Ge substituting for As (site 2 of 5) in Al6As5Sb (space group P3m1) (1 in 20) was studied in PBE (remark: doubtful), where its substitution energy equals 1.36 eV. an ordered Hf$_{0.5}$Zr$_{0.5}$N(0 1 0) slab (space group C2/m) (6.4 Å slab) was studied in r2SCAN, where its surface energy equals 2.56 J/m2. Within r²SCAN+rVV10, A15 triniobium aluminide (space group Pm-3n) is found to have a density of states within about 0.4 eV of the Fermi level of 1.219 states/eV per atom. Within PBEsol, a 2D slab of AlGa$_{3}$P$_{2}$Br$_{2}$ is found to have a mean distance to the nearest neighbour of 2.452 Å, a height between the outermost atoms of 8.751 Å, a lattice constant a of 3.585 Å, a lattice constant b of 4.908 Å, a mean distance from Al to its 4 nearest neighbours of 2.407 Å and a mean distance from Ga to its 4 nearest neighbours of 2.517 Å.